Q: What does B3LYP-D4/C-PCM with 12 explicit outer waters give for the aqueous [Ir(SO4)(H2O)5]⁺ ion (octahedral, singlet, ligand bound by 1 sulfuryl O; ligand, in any protonation state: sulfate)?
A: The average Ir–O(sulphuryl) bond distance is 2.043 Å, the Ir–water bond distance (avg.) is 2.069 Å, the nHB donated to outer-shell waters is 8 and the number of H-bonds accepted by the solute from the outer waters is 4.